A neutral Li vacancy in LiMgCl2Br [P21/m] (30-atom cell, from the pure elements) was studied in vdW-DF-cx (remark: doubtful: it includes the strain energy of another functional's geometry), where its formation enthalpy equals 4.54 eV.

Within MACE-MPA-0 (machine-learned potential), the Ta_Mo[0] defect (site 2 of 4) in tetragonal TaMo3 [P4/mmm] (32-atom simulation cell, Mo-rich chemical potentials) is found to have a formation enthalpy of 0.02 eV.

Within hybrid DFT (HSE06), the V_Cs[0] defect in rhombohedral CsTlBr2 [R-3m] (28-atom supercell, referenced to the pure elements) (remark: doubtful: it includes the strain energy of another functional's geometry) is found to have a formation enthalpy of 4.61 eV.

Within HSE06+D3(BJ), the V_H[0] defect (site 2 of 3) in monoclinic LiH3NI [P2_1] (48-atom supercell, referenced to the pure elements) (remark: doubtful: it includes the strain energy of another functional's geometry) is found to have a formation enthalpy of 2.70 eV.

A neutral Ge vacancy (site 3 of 10) in Ge5Si2 [R3m] (42-atom cell, Si-rich) was studied in PET-OMat-S (machine-learned potential) (remark: doubtful: a label or description may not fit the structure that was computed), where its formation enthalpy equals 2.34 eV.

The Ni_Pt[0] defect (site 2 of 2) in tetragonal MnFePt2Ni12 [P4/mmm] (32-atom supercell, referenced to the pure elements) was studied in DFT (r2SCAN) (remark: doubtful: it includes the strain energy of another functional's geometry), where its formation enthalpy equals 0.13 eV.

Within PET-MAD-S 1.6 (machine-learned potential), the V_Sc[0] defect in hexagonal ScTi3 [P6_3/mmc] (24-atom simulation cell, Ti-rich chemical potentials) is found to have a formation enthalpy of 2.61 eV.

The Y_i[0] defect in orthorhombic YAgS2 [Pnma] (32-atom supercell, referenced to the pure elements) was studied in PET-OMAD-S (machine-learned potential), where its formation enthalpy equals -0.98 eV.

The V_N[0] defect (next to 1 Al and 3 Ga) in trigonal ordered Al0.5Ga0.5N [P3m1] (32-atom supercell, referenced to the pure elements) was studied in PET-OMat-S (machine-learned potential), where its formation enthalpy equals 3.16 eV.

A neutral O vacancy in Hf6O [R-3] (28-atom cell, O-rich) was studied in DFT (PBEsol), where its formation enthalpy equals 5.99 eV.

The V_Ni[0] defect (site 4 of 5) in orthorhombic Ni5Cu7 [Pmm2] (48-atom simulation cell, Ni-rich chemical potentials) was studied in MACE-MPA-0 (machine-learned potential), where its formation enthalpy equals 1.48 eV.

The Te_Pt[0] defect (site 5 of 5) in trigonal PtSeTe [P3m1] (45-atom supercell, referenced to the pure elements) was studied in PET-OMat-S (machine-learned potential) (remark: doubtful: it includes the strain energy of another functional's geometry), where its formation enthalpy equals 1.96 eV.

Within hybrid DFT (HSE06), the V_Al[0] defect (next to 2 Ag and 10 Al) in orthorhombic Ag2CuAl4 [Imm2] (35-atom supercell, referenced to the pure elements) (remark: doubtful: it includes the strain energy of another functional's geometry) is found to have a formation enthalpy of 0.41 eV.

The Zn_Ga[0] defect in triclinic ZnGaAlSe3Te [P1] (35-atom supercell, referenced to the pure elements) was studied in DFT (LDA) (remark: doubtful: it includes the strain energy of another functional's geometry), where its formation enthalpy equals 0.84 eV.

Within MACE-MPA-0 (machine-learned potential), a neutral Co vacancy (11-fold site) in Fe2Co3Pt [P-3m1] (36-atom cell, from the pure elements) is found to have a formation enthalpy of 0.75 eV.

Within DFT (r2SCAN), the N_i[0] defect in tetragonal NbAu2Zn3 [P4/mmm] (24-atom supercell, referenced to the pure elements) is found to have a formation enthalpy of -0.52 eV.

Within LAK, the Ga_As[0] defect (next to 3 Al and 1 Ga) in rhombohedral ordered Ga0.125Al0.875As0.5Sb0.5 [R3] (32-atom supercell, referenced to the pure elements) (remark: doubtful: it includes the strain energy of another functional's geometry) is found to have a formation enthalpy of 1.67 eV.

The V_Zr[0] defect in monoclinic ZrTaC2 [C2/m] (32-atom supercell, referenced to the pure elements) was studied in PET-OMat-S (machine-learned potential), where its formation enthalpy equals 5.96 eV.

Within r²SCAN+D4, a neutral Zn vacancy (next to 4 Se) in CdZn4SSe4 [I-4m2] (30-atom cell, from the pure elements) (remark: doubtful: it includes the strain energy of another functional's geometry) is found to have a formation enthalpy of 3.90 eV.

Within SevenNet-0+D3(BJ) (machine-learned potential), the V_N[0] defect (next to 1 In, 3 Sc and 2 Y) in monoclinic YSc2InN4 [C2/m] (32-atom supercell, referenced to the pure elements) is found to have a formation enthalpy of 3.65 eV.

Within r²SCAN+SOC, the B_i[0] defect in cubic TiNbZn4 [F-43m] (24-atom supercell, referenced to the pure elements) is found to have a formation enthalpy of 1.23 eV.

The Vac_V[0] defect (16-fold site) in rhombohedral Ti2V11 [R-3m] (52-atom simulation cell, V-rich chemical potentials) was studied in DFT (r2SCAN), where its formation enthalpy equals 4.86 eV.

The V_Te[0] defect (site 3 of 3) in orthorhombic MgZn2Te3 [Cmc2_1] (24-atom supercell, referenced to the pure elements) was studied in r²SCAN+D3(BJ)-ATM, where its formation enthalpy equals 3.61 eV.

Within MACE-MPA-0 (machine-learned potential), the V_Zn[0] defect in tetragonal LiZn2AlO4 [I-42m] (40-atom supercell, referenced to the pure elements) is found to have a formation enthalpy of 4.66 eV.